Computed values

## Ca2LaCu2Ge2 [R-3m]
r2SCAN+rVV10 results
wavelength (dip in reflectance): 610 nm
reflectance (dip in reflectance): 41 %

## tetragonal Ca2Pd3AgAl4 [P-4m2]
r2SCAN results
shear modulus: 19.0 GPa
Young's modulus: 53.1 GPa
Poisson ratio: 0.40
density: 5.29 g/cm³
hydrostatic bulk modulus: 88.2 GPa
universal anisotropy index: 1.9

## monoclinic Cu(CO)(HSO4) [P21/c]
r2SCAN+rVV10 results
electrons per atom (filled shells, S 3p): 1.3
band centre from the valence band top (filled shells, S 3p): -7.80 eV
electrons per atom (filled shells, O 2p): 4.8
band centre from the valence band top (filled shells, O 2p): -4.96 eV

## tetragonal LaCoCuGa2 [P4/nmm]
r2SCAN results
mean Bader basin volume (La): 21.5 Å³
mean Bader basin volume (Co): 16.5 Å³
mean Bader basin volume (Cu): 16.4 Å³
mean Bader basin volume (Ga): 17.8 Å³